monoclinic ZrO2 [P21/c], N on O's site next to Sr on Zr's site, charge +3, on the O site with 3 Zr at 2.05 to 2.16 Å
functional: DFT (r2SCAN)
QTAIM charge of a single O atom 3.3 Å away from the defect centre: -1.37 e
QTAIM charge of a single O atom 3.6 Å away from the defect centre: -1.33 e
QTAIM charge of a single Zr atom 3.6 Å away from the defect centre: 2.61 e
QTAIM charge of a single Zr atom 3.7 Å away from the defect centre: 2.65 e
average Bader charge of 2 O atoms 4.2 Å from the defect center: -1.28 e
QTAIM charge of a single O atom 4.7 Å away from the defect centre: -1.34 e

wurtzite GaN [No. 186], complex of a Ca dopant on a Ga site and a Sc dopant on a Ga site, charge +1, spin 1, about Cs symmetry, nucleus: Ga with 4 N at 1.93 to 1.95 Å, 4.66 Å from the atom with the most spin, mean of 2 alike
functional: hybrid DFT (HSE06)
net unpaired spin inside the atomic Voronoi polyhedron: 0.004 electrons
N_p↑ − N_p↓ in the atom's PAW sphere: 0.004 electrons
integrated d spin density inside the atomic PAW sphere: 0.002 electrons